First-principles data

formula, symmetry, functional, result, measured
rhombohedral TlIn11Hf2B14O42, #148, r2SCAN, volume 11.0 Å³ per atom, -
monoclinic VTiRhO6, #4, r2SCAN, bulk modulus 163 GPa, -
(100)-oriented monoclinic MgLaSiO4F surface, #15, r2SCAN+rVV10, surface energy 0.75 J/m², -
Ca3Pt2, C2/m, r2SCAN, formation energy -0.87 eV per atom, -
Sr7Sn10As12, P2/m, PBEsol, volume 27.6 Å³ per atom, -
Li3Ba3YSc2O9, C2221, r2SCAN+rVV10, formation energy -3.13 eV per atom, -
cubic TaGaBa2O6, #225, r2SCAN, density 7.86 g/cm³; energy above competing phases -16 meV/atom; cohesive energy 6.18 eV/atom, -
(211)-oriented cubic Sr3B2N4 surface, #221, r2SCAN, surface energy 1.94 J/m², -
(010)-oriented orthorhombic HfCa2O4 surface, #55, RPBE, adsorption energy of H by RPBE 1.04 eV, -
Bi4Ge3O12, I-43d, r2SCAN, net magnetic moment 0.00 μB per atom, -
monoclinic ordered NiGe0.25Si0.75, #6, r2SCAN, net magnetic moment 0.00 μB per atom, -
rhombohedral Zr4Mg3N7, #160, r2SCAN, volume 12.6 Å³ per atom, -
tetragonal LaBa2SF5, #129, r2SCAN, net magnetic moment 0.00 μB per atom, -
monoclinic BeMn15Ca7BaP16, #8, r2SCAN, net magnetic moment 0.00 μB per atom, -
orthorhombic lithium tungstate, #62, r2SCAN, formation energy -2.34 eV per atom, "Li2WO4 (hexagonal, R-3): formation enthalpy = -1603.7 kJ/mol (298 K)"
orthorhombic Nb5Si4, #62, r2SCAN, volume 15.8 Å³ per atom, -